First-principles data

* S7Sn3TeV [P3m1, no. 156]: BEEF-vdW (remark: doubtful: it relaxed to a cell whose proportions differ from the given one's by over 8%) ΔEf -0.47 eV/atom
* SbSc4Te4 [C2/m, no. 12]: vdW-DF-cx (remark: doubtful: it includes the strain energy of another functional's geometry) ΔEf -1.24 eV/atom
* MgO4Sr [C2, no. 5]: DFT (r2SCAN) ΔEf -1.82 eV/atom
* Ba2Br3H3O3Sr [R3, no. 146]: DFT-LDA ΔEf -2.41 eV/atom
* CoPd5GeSi2 [Amm2]: DFT (r2SCAN) ΔEf -0.50 eV/atom
* B2Cu2SSeTe2 [C2, no. 5]: r²SCAN+D3(BJ) (remark: doubtful: it includes the strain energy of another functional's geometry) ΔEf -0.07 eV/atom
* B2CuPtRh4Sc2 [I4/mmm, no. 139]: mBEEF ΔEf -0.75 eV/atom
* CuGaIrPd [F-43m, no. 216]: hybrid DFT (HSE06) ΔEf -0.44 eV/atom
* Cs3Ni2O4Rb [Amm2, no. 38]: DFT (PBEsol) ΔEf -1.13 eV/atom
* HfRuSi2Ti [I-4m2, no. 119]: DFT-LDA ΔEf -0.70 eV/atom
* ordered Ga0.25Al0.75N [C2/m, no. 12]: rVV10 (remark: doubtful: it includes the strain energy of another functional's geometry) ΔEf -0.93 eV/atom
* AsRbZn [P-6m2, no. 187]: DFT (r2SCAN) ΔEf -0.58 eV/atom